First-principles data

interfacial Sb in the Cu(111)/Al2O3(0001) coincidence interface (alpha polymorph of Al2O3, Al-terminated), ground-state solute site, one solute per 0.72 nm² of interface, lattice-matched at 13:4 surface cells with a 13.9° twist, Al2O3 strained by -4.2% and -4.2% by r2SCAN (remark: an idealized interface, with no sites tried inside the Al2O3) => solute-to-nearest-Cu distance for the Sb solute 2.63 Å, solute-to-nearest-O distance for the Sb solute 3.46 Å, solute-to-nearest-Al distance for the Sb solute 3.58 Å, net Bader charge of the Sb solute 0.13 e, volume of the Voronoi polyhedron around the Sb solute 16.0 Å³
wurtzite ZnO alloyed with Ca at 25% of the cation sites, (0001)-oriented film at +2% biaxial strain, single Zn36Ca12O48 special quasirandom structure, monodomain by r2SCAN+rVV10 => clamped-ion piezoelectric constant e33 -0.46 C/m², ion-relaxation contribution to e33 2.41 C/m², C33 (clamped-ion) 233 GPa
Ir(100) slab with a single Sc-for-Ir substitution at 3.8 Å depth by BEEF-vdW on rescaled rev-vdW-DF2 geometries (remark: the same calculation in rev-vdW-DF2 missed its lab check on pure metals; the real surface reconstructs, unlike this one) => substitution energy of Sc for Ir relative to bulk Sc and bulk Ir -1.92 eV
Si(110), with one H on each top Si atom, etch step (*Si)(*SiH)2Si• + CF3I(g) → (*Si)(*SiH)2SiI + CF3(g) (the dangling bond taking I from CF3I), 1.25 nm² cell by r2SCAN+rVV10 (remark: this method missed its lab check on barriers; a barrierless path may exist; semilocal DFT tends to lower or remove radicals' barriers; the saddle may be that of another motion) => forward barrier from the adsorbed state 0.03 eV, TS energy relative to isolated reactants -0.24 eV, backward barrier from the surface-bound products 0.52 eV, overall energy barrier (largest increase from any state to a subsequent one, including desorption) 0.16 eV